DFT results

formula & symmetry & functional & remark & result & lab value \\
\hline
Y$_4$Rh$_2$Au & #166 & r2SCAN meta-GGA & - & resistivity × MFP, worst axis 17.7 ×10⁻¹⁶ Ω m² & - \\
Ba$_6$Pd$_2$AgAu & #146 & r2SCAN meta-GGA & - & mean Bader charge on barium atoms 1.03 e; mean Bader charge on palladium atoms -1.65 e; mean Bader charge on silver atoms -1.36 e; mean Bader charge on gold atoms -1.53 e & - \\
Sc$_2$Mg & #63 & r2SCAN meta-GGA & - & resistivity × MFP, worst axis 42.4 ×10⁻¹⁶ Ω m²; charge-current spin polarization P$_j$ -6 % & - \\
Sc2Zr3Fe2 & C2/m & r2SCAN meta-GGA & metallic, and in good metals electrons carry most of the heat & ratio of bulk to shear moduli (K/G) 2.38; P-wave velocity V$_P$ 4.87 km s⁻¹; transverse speed of sound 2.52 km s⁻¹; average acoustic velocity 2.83 km s⁻¹; θ$_D$ 311 K; minimum lattice thermal conductivity 0.75 W/mK & - \\
K$_3$Tl$_3$CdI$_8$ & #166 & r²SCAN+rVV10 & - & E$_{hull}$ 44 meV/atom; energy of cohesion 2.59 eV atom⁻¹; calculated density 4.64 g/cc; formation energy with SOC -1.030 eV atom⁻¹ & - \\
MgMo$_2$O$_2$(PO$_4$)$_2$ & #2 & r²SCAN+U & - & first-order pressure coefficient of the electronic gap -6.7 meV/GPa; calculated slope of E$_g$ versus the natural logarithm of volume 0.72 eV; calculated volume deformation potential of the minimum direct band gap 0.66 eV; logarithmic derivative of the magnetic moment with respect to volume 0.17; bulk modulus −V(∂P/∂V) 107 GPa & - \\
RhPt$_2$Cu$_8$ & #12 & r2SCAN meta-GGA & - & Fermi-level DOS including spin-orbit effects 0.37 per eV per atom; cohesive energy with SOC 4.31 eV atom⁻¹ & - \\
Rb$_3$ClF$_2$ & #71 & r²SCAN+rVV10 & - & energy spacing of the two uppermost valence bands 0.15 eV & - \\
V$_2$Ir$_3$Pt & #65 & r2SCAN meta-GGA & - & site-averaged V spin moment (incl. induced contributions) 0.72 μB & - \\
CaAu$_2$Al$_3$ & #12 & r2SCAN meta-GGA & - & mean Bader charge on calcium atoms 1.43 e; mean Bader charge on gold atoms -2.97 e; mean Bader charge on aluminum atoms 1.50 e & - \\
YTiSi$_2$O$_7$ & #5 & r²SCAN+U & - & Curie temp. 0.89 K; mean-field ordering temperature 1.2 K; Weiss temperature θ$_W$ 1.2 K; width of the magnon spectrum 1.4 meV; spin-wave exchange stiffness D 2.8 meV Å²; micromagnetic exchange stiffness 0.01 pJ/m & - \\
rubidium uranyl trinitrate & #167 & r²SCAN shifted to the HSE06 gap & - & refractive index in the long-wavelength limit 1.65; electronic dielectric constant 2.72; n at 589 nm 1.67; zero-frequency electronic birefringence Δn(0) 0.153; birefringence at a wavelength of 589 nm 0.171; Abbe's number 38 & - \\
TiNi$_9$Zn$_2$ & #123 & r2SCAN meta-GGA & - & formation enthalpy -0.23 eV atom⁻¹ & - \\
La$_3$Ru$_2$Cu$_2$Ge$_4$ & #71 & r2SCAN meta-GGA & - & lightness in the CIE L*a*b* color space 74; a* coordinate in CIELAB color space 1; color parameter b* 5; CIELAB chroma 5 & - \\
β-germanium(IV) selenide & - & HSE06 hybrid DFT & - & calculated minimum direct band gap 2.44 eV; calculated band gap including spin-orbit coupling 2.40 eV & band gap = 2.5 eV (crystalline) \\
SrCaMg2Si2 & P-3m1 & r2SCAN meta-GGA & - & formation enthalpy -0.42 eV atom⁻¹ & - \\
LiMnNiGe & #216 & r2SCAN meta-GGA & - & Mn local moment 3.74 μB; Ni local moment 0.28 μB; Ge local moment -0.07 μB & - \\
Nd2Ir3Ge5 & Ibam & r2SCAN meta-GGA & - & 44 component of the elastic stiffness tensor in Voigt notation 78.9 GPa; 55 component of the elastic stiffness tensor in Voigt notation 52.1 GPa; 66 component of the elastic stiffness tensor in Voigt notation 78.0 GPa & - \\
TaRuP & #189 & HSE06 hybrid DFT & - & magnitude of the largest Ru magnetic moment within atomic spheres 0.18 μB; magnitude of the largest Ta magnetic moment within atomic spheres 0.10 μB & - \\
brownmillerite-type Ca$_2$MnGaO$_5$ & #46 & HSE06 hybrid DFT & - & calculated minimum direct band gap 0.30 eV & - \\
Mg8IrAg2 & Immm & r2SCAN meta-GGA & - & free-carrier plasma frequency 4.99 eV; rms electron group velocity at E$_F$ 7.59 ×10⁵ m/s; λ × ρ$_0$ 15.7 ×10⁻¹⁶ Ω m²; lowest plasma frequency ω$_p$ 3.88 eV; largest intraband plasma frequency 5.95 eV; ρ × λ (best axis) 12.0 ×10⁻¹⁶ Ω m² & - \\
C$_{17}$H$_{13}$AgClN$_3$S & #2 & r²SCAN+rVV10 & - & m$_e$* 7.20 m0 & - \\
KPmIn$_2$I$_6$ & #146 & r²SCAN+rVV10 & - & m$_e$* 2.70 m0 & - \\
triclinic SmB6O8[B(OH)3](OH)5 & #2 & r²SCAN+rVV10 & - & 24 component of the elastic stiffness tensor in Voigt notation 0.3 GPa; 25 component of the elastic stiffness tensor in Voigt notation -0.9 GPa; 26 component of the elastic stiffness tensor in Voigt notation 6.7 GPa; 34 component of the elastic stiffness tensor in Voigt notation 8.8 GPa; 35 component of the elastic stiffness tensor in Voigt notation -11.9 GPa; 36 component of the elastic stiffness tensor in Voigt notation -5.7 GPa & - \\